DFT results

Compound & Space group & System & Functional & Remark & Result & experiment \\
\hline
PbSc2O2(1 0 1) & I4/mmm & - & r²SCAN & - & surface energy 0.90 J/m² & - \\
Pb15OsTe24 & P1 & - & r²SCAN+rVV10 & - & shear modulus 11 GPa; Young's modulus 30 GPa & - \\
ErCu8Al4 & I4/mmm & - & r²SCAN & - & density 7.33 g/cm³; energy above competing phases 30 meV/atom; states at Fermi level 0.39 per eV per atom & - \\
Ag2MgGeO4 & I-4 & - & G₀W₀@r²SCAN (with r²SCAN's spin-orbit coupling added) & - & calculated least direct gap by G0W0 with spin-orbit coupling 2.46 eV; calculated excess of the least direct gap over the band gap by G0W0 with spin-orbit coupling 0.19 eV & - \\
Zr2NiAl3(01-12) & R-3m & - & r²SCAN & - & surface energy 2.02 J/m² & - \\
double perovskite LiBa2ReO6 & - & - & r²SCAN & - & bulk modulus 94 GPa & - \\
Ni8Zn & P-1 & - & r²SCAN+rVV10 & - & density 9.29 g/cm³; energy above competing phases 18 meV/atom; cohesive energy 4.59 eV/atom; states at Fermi level 1.05 per eV per atom & - \\
Ni3PtSb8 & P2/m & - & r²SCAN & - & bulk modulus 99 GPa & - \\
Cu8Ga7TaO16 & P1 & - & r²SCAN & - & energy of formation -1.39 eV per atom & - \\
In3AsSe6 & P21/m & no spin & r²SCAN+rVV10 & - & density 5.91 g/cm³; cohesive energy 3.25 eV/atom & - \\
Cu2ZnGeTeS3 & Cm & - & the study of doping limits (r²SCAN, against HSE06's band edges) & - & n-type doping limit below the conduction-band bottom 0.73 eV; p-type doping limit above the valence-band top -0.11 eV & - \\
TiTa2N(1 1 1) & P4/nmm & - & r²SCAN & - & surface energy 2.34 J/m² & - \\
NdCo9Ga4(1 1 2) & I4/mcm & - & r²SCAN & - & surface energy 1.80 J/m² & - \\
NiZr2N2 & I4/mmm & (110) surface & r²SCAN & on (110), with the saddle 0.12 eV below the gas & barrier to splitting gaseous NH3 in r2SCAN 0.00 eV & - \\
Ruddlesden–Popper Ba3Sn2O7 & - & - & HSE06 with spin-orbit coupling & - & excess of the least direct gap over the band gap by HSE06 with spin-orbit coupling 0.26 eV; narrowing of HSE06's band gap by spin-orbit coupling 0.00 eV & - \\
Na2Cu2ThTe4 & C2/m & - & HSE & - & calculated least direct gap 0.85 eV & - \\
Sm2Ir2Cd & Immm & - & r²SCAN & - & shear modulus 33 GPa; Young's modulus 89 GPa & - \\
YbHf2Zr2N4 & C2/m & - & r²SCAN & - & net moment 0.00 μB per atom & - \\
TmNiSn(2 1 0) & Pnma & treated as non-magnetic & r²SCAN+rVV10 & - & surface energy 1.56 J/m² & - \\
GaAl2P3 & P3m1 & - & r²SCAN & - & shear modulus 53 GPa; Young's modulus 134 GPa & - \\
Sr3Cu2Sc2O5S2 & I4/mmm & - & HSE & - & net moment 0.00 μB per atom & - \\
polar orthorhombic hafnium dioxide & Pca2_1 & - & r²SCAN, of the electrons alone, at long wavelengths & - & birefringence 0.052; refractive index 2.168 & HfO2 (phase not stated): refractive index 1.95 (infrared) \\
SrPdF4 & I4/mcm & - & r²SCAN+rVV10 & - & elongation of the equilibrium shape 1.27; flatness of the equilibrium shape 1; share of the equilibrium shape on its main form of face 41 %; mean surface energy of the equilibrium shape 0.73 J/m²; formation energy of a 5 nm particle -2.771 eV per atom; sphericity of the equilibrium shape 0.93 & - \\
ReAl2 & Fddd & - & r²SCAN & the magnetic order is undecided & net moment 0.17 μB per atom & - \\